Calculated properties

Q: What does PBEsol give for ScIn2AlO6 in #146 (-1% [0001] uniaxial strain)?
A: The volume is 11.1 Å³ per atom.